DFT results

* CeNiB₄ (I4/mmm, tetragonal), point defect Ba_Ce (21-fold site), on 1 of 4 sublattice sites: PBEsol lattice constant a 7.645 Å, lattice constant c 8.585 Å, mean distance from the doped site to its 21 nearest neighbours 2.980 Å, change in volume per atom 3.377 %
* Ru₂IrSi₃ (P4/mmm, tetragonal): r2SCAN lattice constant a 2.957 Å, lattice constant c 8.698 Å, density 10.45 g/cm³, mean distance to the nearest neighbour 2.533 Å, shortest distance between two atoms 2.522 Å
* Sn₂GeSi₉ (P3m1, trigonal): r2SCAN lattice constant a 3.967 Å, lattice constant c 19.81 Å
* MoGe₁₁N₁₆ (P2/m, monoclinic): r2SCAN lattice constant a 5.836 Å, lattice constant b 5.854 Å, lattice constant c 8.283 Å
* UMoB₄ (Cmmm, orthorhombic): PBEsol lattice constant a 7.281 Å, lattice constant b 9.284 Å, lattice constant c 3.621 Å, density 10.24 g/cm³, mean distance to the nearest neighbour 1.981 Å, mean distance from Mo to its 11 nearest neighbours 2.395 Å
* IrCu₂Al₄ (Cmmm, orthorhombic), point defect Ag_Cu, dopant: Ag, 25%: r2SCAN lattice constant a 6.145 Å, lattice constant b 8.164 Å, lattice constant c 4.130 Å, mean distance from the doped site to its 12 nearest neighbours 2.743 Å, change in volume per atom 3.325 %
* RuCoCu₂ (P4/mmm, tetragonal), point defect Pd_Ru, on 1 of 9 sublattice sites: r2SCAN lattice constant a 2.524 Å, lattice constant c 7.640 Å, mean distance from the doped site to its 12 nearest neighbours 2.639 Å, change in volume per atom 0.169 %
* ordered Sn₀.₂₅Ge₀.₅Si₀.₂₅Se₂ (P2, monoclinic), point defect Al_Ge (site 2 of 2), on 1 of 8 sublattice sites: r2SCAN lattice constant a 5.923 Å, lattice constant b 9.751 Å, lattice constant c 5.945 Å, mean distance from the doped site to its 4 nearest neighbours 2.390 Å, change in volume per atom -0.908 %
* SrTiPt₂Al (I-4m2, tetragonal): r2SCAN lattice constant a 4.202 Å, lattice constant c 11.47 Å
* ordered Cd₀.₅Hg₀.₅Se (P1, triclinic), point defect Al_Hg (site 1 of 2), on 1 of 8 sublattice sites: r2SCAN lattice constant a 4.356 Å, lattice constant b 7.518 Å, lattice constant c 7.535 Å, mean distance from the doped site to its 4 nearest neighbours 2.429 Å, change in volume per atom -0.490 %
* Rh₂ZnIn₅ (P4₂/m, tetragonal): r2SCAN lattice constant a 6.903 Å, lattice constant c 7.204 Å
* InGa3Te3Se (P3m1), Hg substituting for Ga (site 1 of 3), 1 in 12: r²SCAN+D3(BJ) lattice constant a 4.088 Å, lattice constant c 16.79 Å, mean distance from the doped site to its 4 nearest neighbours 2.734 Å, change in volume per atom -0.241 %
* rock-salt magnesium selenide, point defect Ca_Mg, on 1 of 27 sublattice sites: HSE06 lattice constant a 5.485 Å, mean distance from the doped site to its 6 nearest neighbours 2.847 Å, change in volume per atom 1.058 %
* trigonal barium disilicide, point defect Na_Ba, dopant: Na, 16.7%: r2SCAN lattice constant a 4.010 Å, lattice constant c 5.420 Å, mean distance from the doped site to its 6 nearest neighbours 3.255 Å, change in volume per atom -1.559 %
* ordered Mg₀.₅Zn₀.₅S₀.₆₂₅Te₀.₃₇₅ (P3m1, trigonal), point defect Bi_Te (site 3 of 3), on 1 of 9 sublattice sites: r2SCAN lattice constant a 4.084 Å, lattice constant c 27.27 Å, mean distance from the doped site to its 4 nearest neighbours 2.717 Å, change in volume per atom 0.018 %
* 2H-niobium disulfide, point defect Ga_Nb, on 1 of 8 sublattice sites: r²SCAN+D3(BJ) lattice constant a 3.339 Å, lattice constant c 11.99 Å, mean distance from the doped site to its 6 nearest neighbours 2.495 Å, change in volume per atom 1.103 %
* Fr₂YInI₆ (Fm-3m, cubic): r2SCAN lattice constant a 12.68 Å
* TaS2 (R-3m), In substituting for Ta, 8.33% In: r²SCAN+D3(BJ) lattice constant a 3.411 Å, lattice constant c 18.09 Å, mean distance from the doped site to its 6 nearest neighbours 2.569 Å, change in volume per atom 2.484 %
* ScTi₄In₅ (P4/mmm, tetragonal): r2SCAN lattice constant a 3.019 Å, lattice constant c 21.47 Å, density 6.878 g/cm³, mean distance to the nearest neighbour 3.001 Å, shortest distance between two atoms 2.995 Å
* Rh₇Ge (Pmm2, orthorhombic): r2SCAN lattice constant a 4.376 Å, lattice constant b 5.424 Å, lattice constant c 4.666 Å, density 11.89 g/cm³, mean distance to the nearest neighbour 2.670 Å, mean distance from Ge to its 12 nearest neighbours 2.702 Å
* CuZrF6 (C2/m): r2SCAN lattice constant a 7.776 Å, lattice constant b 7.911 Å, lattice constant c 5.618 Å, density 3.519 g/cm³, mean distance to the nearest neighbour 1.944 Å, β of the conventional cell 132.8 °
* Sr₃Mg₂Cu₂As₄ (P-3m1, trigonal), point defect Sc_Mg, on 1 of 8 sublattice sites: r2SCAN lattice constant a 4.315 Å, lattice constant c 16.06 Å, mean distance from the doped site to its 4 nearest neighbours 2.628 Å, change in volume per atom 0.404 %
* IrAl₆Si₂ (P-62m, hexagonal): r2SCAN lattice constant a 6.656 Å, lattice constant c 3.744 Å, density 4.743 g/cm³, mean distance to the nearest neighbour 2.529 Å, shortest distance between two atoms 2.515 Å
* RbCu₂Br₃ (Cmcm, orthorhombic): HSE06 lattice constant a 10.11 Å, lattice constant b 13.18 Å, lattice constant c 5.405 Å